Computed values

NbVO4 (I41md), V 2p3/2 core level | HSE | E_B measured from E_VBM: 511.27 eV
KAs4O6Br (No. 191), Br 3d5/2 core-level photoemission | HSE | E_B measured from E_VBM: 65.77 eV
Zn2VO9P2 (No. 108), P 2p core-level photoemission, reference: CoP, in space group 62 | r²SCAN | E_B measured from E_VBM: 132.71 eV | XPS binding energy shift: 3.21 eV | initial-state contribution to the binding energy shift: 0.52 eV | final-state contribution to the core-level shift: 2.69 eV
α-TeO2 (P41212), O 1s core level | HSE | E_B measured from E_VBM: 527.48 eV
Zn2Sr2Sb3 (No. 12), Zn 2p core-level photoemission, reference: zinc, in space group 194 | r²SCAN | E_B measured from E_VBM: 1022.20 eV | XPS binding energy shift: 0.40 eV | initial-state contribution to the binding energy shift: -0.14 eV | final-state contribution to the core-level shift: 0.54 eV
FeSi-type RuSi, Ru 3d5/2 core-level photoemission | HSE | E_B measured from E_VBM: 278.30 eV
Ni4CaO8 (No. 166), Ca 2p core-level photoemission, reference: calcium, in space group 225 | r²SCAN | E_B measured from E_VBM: 345.23 eV | XPS binding energy shift: -0.97 eV | initial-state contribution to the binding energy shift: -3.37 eV | final-state contribution to the core-level shift: 2.40 eV
Cu2La2O5 (No. 55), O 1s core-level photoemission | HSE | E_B measured from E_VBM: 526.98 eV
CdHgO2 (No. 12), Cd 3d5/2 core-level photoemission | HSE | E_B measured from E_VBM: 400.02 eV
Ga2TeS4 (I4/m), Ga 2p3/2 core level | HSE | E_B measured from E_VBM: 1113.79 eV
TaCa3N3 (No. 63), N 1s core-level photoemission, reference: TiN, in space group 225 | r²SCAN | E_B measured from E_VBM: 395.54 eV | XPS binding energy shift: -1.63 eV | initial-state contribution to the binding energy shift: -2.06 eV | final-state contribution to the core-level shift: 0.43 eV
Ga4As3P (No. 215), As 3d core-level photoemission, reference: arsenic, in space group 166 | r²SCAN | E_B measured from E_VBM: 40.41 eV | XPS binding energy shift: -1.29 eV | initial-state contribution to the binding energy shift: -1.60 eV | final-state contribution to the core-level shift: 0.31 eV